Simulation summary

* amorphous InGaZnO4, O atom (bonded to 2 In and 1 Ga; 3.14 Å from the defect) at interstitial H (charge -1; as H on metal; nearest metals In at 1.9 Å, In at 2.2 Å, Ga at 2.6 Å, Ga at 2.6 Å and Zn at 2.8 Å): r²SCAN (remark: such values missed their lab check; a learned potential made the glass; usually not the lowest form at this charge) C_Q(¹⁷O) 5.44 MHz, η_Q 0.37